Computed values

Calculations on a (001)-oriented ferroelectric PbTiO$_{3}$ film (P4mm) sandwiched between short-circuited iridium-terminated IrAl(001) electrodes (16 cation planes thick, ending in TiO2 below and PbO above, CsCl-type IrAl strained to fit the film, abrupt single-domain model, polarized away from the top interface) with TASK on r2SCAN+rVV10 geometries (remark: the same calculation in HSE06 missed its lab check; the electrode is strained by up to 8.3%; carriers spilled into the film in r2SCAN+rVV10, so barriers and fields reflect a pinned band edge, not the interface) yield an electron barrier height for polarization directed away from the interface of 0.83 eV, an electron injection barrier at the electrode to which the polarization points of -0.23 eV, a Φ$_{p}$ (P pointing away from the interface) of 1.69 eV and a hole SBH at the interface on the head side of the polarization vector of 2.75 eV.